DFT results

Calculations on a slab cut parallel to the (100) plane of CoCdOS (~11 Å thick, indexed on the ordered crystal's axes, outermost Cd replaced by Pb) with DFT-r2SCAN (remark: doubtful: the cells may differ in a second way, such as a distortion that only some of them made, so their differences needn't come from the stated change) yield a calculated band gap of 0.00 eV.

Calculations on As in Imma with DFT (LDA) yield a calculated band gap of 0.00 eV. When As (amorphous) is measured, the band gap is 1.18 eV (300 K).

With DFT-HSE06, we obtain for Al<sub>3</sub>Sc<sub>2</sub>La in P4/mmm (remark: doubtful: it includes the strain energy of another functional's geometry) a formation energy from the elements of -0.47 eV atom⁻¹.

With DFT-PBEsol, we obtain for the (100) surface of KAg2VO4 in I-42m (8.7 Å film) an EA of 4.23 eV.

Calculations on the InScYN<sub>3</sub> (010) surface in Pmmn (t<sub>film</sub> = 9.4 Å) with HISS yield a calculated direct gap E<sub>g</sub>,dir of 3.135 eV.

With BEEF-vdW, we obtain for the Ni<sub>2</sub>Co<sub>2</sub>Ru<sub>3</sub> (0001) surface in R-3m (t<sub>film</sub> = 14.3 Å) a magnetic moment of 0.26 μB/atom.

Calculations on CdSnSrSb<sub>2</sub> in Cmc2<sub>1</sub> with DFT-PBEsol yield a N(E) within ~0.4 eV of E<sub>F</sub> of 0.190 states/eV per atom.

With PET-OMAD-S (machine-learned potential), we obtain for Ga<sub>Ge</sub> (site 1 of 3) in Sn<sub>3</sub>Ge<sub>3</sub>Si<sub>10</sub> in Cm (sublattice concentration 1/6) a substitutional energy of 0.18 eV.

With DFT-r2SCAN, we obtain for a (111) film of Ti3Ga (about 9 Å thick) a N(E) within ~0.2 eV of E<sub>F</sub> of 1.331 states/eV per atom.

With vdW-DF3-opt2, we obtain for Cu5Al in P3m1 a N(E) within ~0.4 eV of E<sub>F</sub> of 0.309 states/eV per atom.

With DFT-PBEsol, we obtain for the Ga<sub>2</sub>Pd<sub>8</sub>Ge (010) surface in Immm (t<sub>film</sub> = 10.5 Å) a surface energy γ of 1.55 J m⁻².

Calculations on Au<sub>Be</sub> in Zn<sub>2</sub>Be<sub>2</sub>STe<sub>3</sub> in P-4m2 (sublattice concentration 1/8) with BEEF-vdW yield a substitutional energy of 1.25 eV.